Computed values

Task: estimate the r²SCAN+rVV10 result for NpBr4 (neptunium tetrabromide) (P2/c, #13).
Answer: neptunium site moment 2.92 Bohr magnetons

Task: estimate the r²SCAN+U+rVV10 result for CsNiFe2Cl8 (C2/m, #12).
Answer: nickel site moment -1.65 Bohr magnetons and iron site moment 3.70 Bohr magnetons

Q: What does r²SCAN give for MgCrAu6 (P4/mmm, #123)?
A: The chromium site moment is 3.92 Bohr magnetons.

Q: What does r²SCAN give for Mn2Co3IrGa2 (P-4m2)?
A: The manganese site moment is 3.12 Bohr magnetons and the gallium site moment is -0.06 Bohr magnetons.

Q: What does r²SCAN+rVV10 give for Cr4GeTe8 (F-43m, #216)?
A: The chromium site moment is 3.10 Bohr magnetons.

Task: estimate the r²SCAN result for VMnCoRu (F-43m, #216).
Answer: vanadium site moment -0.12 Bohr magnetons, manganese site moment 3.52 Bohr magnetons, cobalt site moment 1.46 Bohr magnetons and ruthenium site moment 0.27 Bohr magnetons

Task: estimate the r²SCAN+rVV10 result for SrLaBi (I4/mmm).
Answer: lanthanum site moment 0.37 Bohr magnetons

Task: estimate the r²SCAN result for Fr2NbF6 (C2/m).
Answer: niobium site moment 0.47 Bohr magnetons